Within vdW-DF2, SrCu2Al in R-3m is found to have an elastic constant C13 of 19.88 GPa, an elastic constant C33 of 83.32 GPa, an elastic constant C44 of 14.63 GPa, a Poisson's ratio (Hill average) of 0.285, a longitudinal speed of sound in a polycrystal of 4.332 km/s and a transverse speed of sound in a polycrystal of 2.376 km/s.
Within GFN1-xTB (tight binding), Ti<sub>3</sub>C in R-3c is found to have a volume of 14.1 Å³ per atom.